Calculated properties

1. monoclinic indium telluride (In₂Te₅) (C2/m), freestanding sheet, 4-layer stack: rVV10 theoretical bandgap energy 0.65 eV
2. orthorhombic hafnium tantalum molybdenum silicide (Hf₂TaMoSi₂) (Pmc2₁): HSE theoretical bandgap energy 0.00 eV
3. orthorhombic zirconium niobium antimonide (ZrNbSb) (Pnma), (100) slab, film thickness 7.3 Å: HSEsol theoretical bandgap energy 0.00 eV
4. monoclinic ordered MgBr₀.₅I₁.₅ (Pm), freestanding sheet, 3-layer stack: r2SCAN+rVV10 theoretical bandgap energy 4.19 eV
5. tetragonal AgZnCdAlS₄ (I4̄): CAM-B3LYP theoretical bandgap energy 5.48 eV
6. rhombohedral ScZr₃Ru₄ intermetallic (R3̄m), (101̄0) slab, film thickness 6.6 Å: vdW-DF-C09 theoretical bandgap energy 0.00 eV
7. hexagonal Ni₃Fe intermetallic (P6₃/mmc): HSE theoretical bandgap energy 0.00 eV
8. tetragonal titanium nitride (Ti₄N₃) (I4/mmm), (100) slab, film thickness 8.4 Å: HISS theoretical bandgap energy 0.00 eV
9. Hf4Ti2OsRu (P4/mmm): BEEF-vdW theoretical bandgap energy 0.00 eV
10. orthorhombic francium sodium phosphide (FrNa₂P) (Pmmn): HSE theoretical bandgap energy 0.62 eV
11. orthorhombic niobium nickel arsenide (NbNiAs) (Pnma), (100) slab, film thickness 6.2 Å: HISS theoretical bandgap energy 0.00 eV
12. orthorhombic thallium iron bromide (TlFeBr₄) (Pnna): r²SCAN (remark: not the ground state) theoretical bandgap energy 1.62 eV